DFT results

With r2SCAN, we obtain for InMnAgTe3 (P1) ((100) in-plane biaxial strain of +3%) a longest Ag bond length in the first coordination shell of 2.855 angstrom and an out-of-plane strain normal to (100) of -3.562 %.
Calculations on Cs4AgI3 (Cmmm) (at 2 GPa) with r2SCAN yield a longest Ag bond length in the first coordination shell of 3.628 angstrom and a ΔV/V_0 of -14.55 %.
Calculations on InAgAu4 (C2/m) ([001] axis strained uniaxially by +1.6%) with r2SCAN yield a longest Ag bond length in the first coordination shell of 3.003 angstrom and an average transverse strain of -0.745 %.
With r2SCAN, we obtain for Al3Ag4 (Immm) ((001) in-plane biaxial strain of -1%) a longest Ag bond length in the first coordination shell of 2.950 angstrom and an out-of-plane strain normal to (001) of 0.949 %.
With r2SCAN, we obtain for AgY2NaSe4 (P2/m) (at p = 2 GPa) a longest Ag bond length in the first coordination shell of 2.928 angstrom and a ΔV/V_0 of -3.561 %.
With HSE06+D3, we obtain for AgHS (Aem2) ((100) in-plane biaxial strain of -0.75%) a longest Ag bond length in the first coordination shell of 2.368 angstrom and an out-of-plane strain normal to (100) of 1.282 %.
Calculations on AgRbCsSb (Ama2) ((001) in-plane biaxial strain of +3%) with r2SCAN yield a longest Ag bond length in the first coordination shell of 2.717 angstrom and an out-of-plane strain normal to (001) of -1.229 %.